{"formula": "Ca4Sn2Te7Se", "sg": "Pm", "xc": "PBEsol", "lowest zone-centre optic mode frequency (negative when imaginary) [cm-1]": 23.51}
{"formula": "rhombohedral Zr₂PtNiGe₂", "sg": "R3m", "xc": "MACE-MPA-0 (machine-learned potential)", "lowest zone-centre optic mode frequency (negative when imaginary) [cm-1]": 90.49}
{"formula": "rhombohedral Sn₄SeTe₃", "sg": "R3̄m", "xc": "SevenNet-0 (machine-learned potential)", "lowest zone-centre optic mode frequency (negative when imaginary) [cm-1]": -31.66}
{"formula": "Zr8MgAl", "sg": "P4/m", "xc": "r2SCAN", "lowest zone-centre optic mode frequency (negative when imaginary) [cm-1]": 85.86}
{"formula": "LiVCoAl", "sg": "F-43m", "xc": "HSE06", "lowest zone-centre optic mode frequency (negative when imaginary) [cm-1]": 230.1}
{"formula": "LaAuO2", "sg": "R-3m", "case": "at 8 GPa", "xc": "PBEsol", "lowest zone-centre optic mode frequency (negative when imaginary) [cm-1]": 82.72, "one-third of the trace of the high-frequency dielectric tensor": 5.511, "n_avg (long-wavelength limit, mean over directions)": 2.348, "linear birefringence (e-ray index minus o-ray index)": -0.083}
{"formula": "monoclinic AuGaSTe", "sg": "Cc", "xc": "MACE-MPA-0+D3(BJ) (machine-learned potential)", "lowest zone-centre optic mode frequency (negative when imaginary) [cm-1]": 35.17}
{"formula": "trigonal HfTaGaC", "sg": "P3̄m1", "xc": "PET-MAD-S 1.6 (machine-learned potential)", "lowest zone-centre optic mode frequency (negative when imaginary) [cm-1]": 59.23}
{"formula": "Sr2CP2ClBr", "sg": "Cm", "xc": "PBEsol", "lowest zone-centre optic mode frequency (negative when imaginary) [cm-1]": 40.80, "one-third of the trace of the high-frequency dielectric tensor": 5.213, "n_avg (long-wavelength limit, mean over directions)": 2.283}
{"formula": "trigonal WMo₃N₄", "sg": "P3m1", "xc": "PET-OMat-S (machine-learned potential)", "lowest zone-centre optic mode frequency (negative when imaginary) [cm-1]": 48.69}
{"formula": "cubic Zr₃MnO", "sg": "Pm3̄m", "xc": "BEEF-vdW", "lowest zone-centre optic mode frequency (negative when imaginary) [cm-1]": 131.1}
{"formula": "orthorhombic Cu₂SnSiO₆", "sg": "Pmm2", "case": "shear strain of +1.5% between the [100] and [010] directions", "xc": "r2SCAN", "remark": "not the ground state; doubtful: it relaxed to a cell whose proportions differ from the given one's by over 8%", "lowest zone-centre optic mode frequency (negative when imaginary) [cm-1]": 29.83}